La3RuIn, (10-10)-oriented film, thickness ≈ 13 Å, indices referred to the ordered cell; SOGGA; electronic DOS in a window of about ±0.2 eV centered on the Fermi energy: 0.851 states/eV per atom
MnHgSe2 [P63/mmc], neutral manganese vacancy (VMn), 32-atom supercell; DFT-HSE06; total spin magnetic moment of the cell: 18.14 μ_B; highest spin magnetic moment among all atomic sites: 3.791 μ_B
GaSn2Bi [I-42d]; DFT-PBEsol; electronic DOS in a window of about ±0.2 eV centered on the Fermi energy: 0.127 states/eV per atom
ordered Cd0.2Zn0.8O [I-4], phosphorus dopant on an oxygen site (PO) (next to 1 Cd and 3 Zn), substituted fraction x = 1/15; DFT-HSE06; substitutional energy: 4.6 eV